| crystal | system | method | remark | N 1s ΔBE due to the defect (initial state, single atom, r = 3.1 Å from the defect centre) [eV] | Si 2p ΔBE due to the defect (initial state, single atom, r = 3.2 Å from the defect centre) [eV] | Si 2p ΔBE due to the defect (initial state, single atom, r = 3.3 Å from the defect centre) [eV] | Si 2p ΔBE due to the defect (initial state, single atom, r = 3.4 Å from the defect centre) [eV] |
|---|---|---|---|---|---|---|---|
| slab of Al₀.₂₅Ga₀.₇₅N with Si₃N₄-covered polar faces | N vacancy (charge -1; 4.0 Å into the amorphous Si3N4 from the interface at the N face (000-1) of Al0.25Ga0.75N; nearest its centre are Si at 1.3 Å, Si at 2.1 Å and N at 2.3 Å) in a stack | PBEsol on HSE06 geometries | atoms' shifts narrowly missed their lab check; one small model of the interface; a bond of the stack has broken | -0.50 | -0.47 | -0.49 | -0.28 |